First-principles data

Ca₂Rh₅Ga₂Sn intermetallic [P4/mbm] / r2SCAN meta-GGA / Sn 5s orbital occupancy per atom: 1.3 / centre of gravity of the occupied Sn 5s states with respect to the Fermi energy: -8.25 eV / Sn 5p orbital occupancy per atom: 2.7 / centre of gravity of the occupied Sn 5p states with respect to the Fermi energy: -3.53 eV
Li₄Fe₅Sb₃O₁₆ [Cm] / r2SCAN+U / Fe 3d orbital occupancy per atom: 5.9 / Fe 3d-band center vs. VBM (occupied states): -5.58 eV / Sb 5s orbital occupancy per atom: 0.7 / Sb 5s-band center vs. VBM (occupied states): -9.76 eV / Sb 5p orbital occupancy per atom: 1.1 / Sb 5p-band center vs. VBM (occupied states): -6.54 eV
VMoRu₂ intermetallic [P4/mmm] / r2SCAN meta-GGA / V 3d orbital occupancy per atom: 3.8 / centre of gravity of the occupied V 3d states with respect to the Fermi energy: -3.13 eV / Mo 4d orbital occupancy per atom: 5.1 / centre of gravity of the occupied Mo 4d states with respect to the Fermi energy: -2.70 eV / Ru 4d orbital occupancy per atom: 7.2 / centre of gravity of the occupied Ru 4d states with respect to the Fermi energy: -3.25 eV
Mg₄Cu₃ intermetallic [P6/mmm] / r2SCAN meta-GGA / Cu 3d orbital occupancy per atom: 9.8 / centre of gravity of the occupied Cu 3d states with respect to the Fermi energy: -2.92 eV
calcium selenide (CaSe₂) [I4/mcm] / r2SCAN meta-GGA / Se 4p orbital occupancy per atom: 4.7 / Se 4p-band center vs. VBM (occupied states): -3.35 eV
LaCu₈Zn₄ intermetallic [I4/mmm] / r2SCAN meta-GGA / La 5d orbital occupancy per atom: 2.7 / centre of gravity of the occupied La 5d states with respect to the Fermi energy: -2.47 eV / La 4f orbital occupancy per atom: 0.2 / centre of gravity of the occupied La 4f states with respect to the Fermi energy: -2.16 eV / Cu 3d orbital occupancy per atom: 9.8 / centre of gravity of the occupied Cu 3d states with respect to the Fermi energy: -3.08 eV
Mg₃Pd₂Ga₇ intermetallic [R-3m] / r2SCAN meta-GGA / Pd 4d orbital occupancy per atom: 9.4 / centre of gravity of the occupied Pd 4d states with respect to the Fermi energy: -3.61 eV / Ga 4s orbital occupancy per atom: 1.1 / centre of gravity of the occupied Ga 4s states with respect to the Fermi energy: -6.66 eV / Ga 4p orbital occupancy per atom: 2.5 / centre of gravity of the occupied Ga 4p states with respect to the Fermi energy: -4.05 eV
hafnium indium carbide MAX phase / r2SCAN meta-GGA / Hf 5d orbital occupancy per atom: 2.9 / centre of gravity of the occupied Hf 5d states with respect to the Fermi energy: -2.76 eV / In 5s orbital occupancy per atom: 1.1 / centre of gravity of the occupied In 5s states with respect to the Fermi energy: -5.44 eV / In 5p orbital occupancy per atom: 2.2 / centre of gravity of the occupied In 5p states with respect to the Fermi energy: -2.57 eV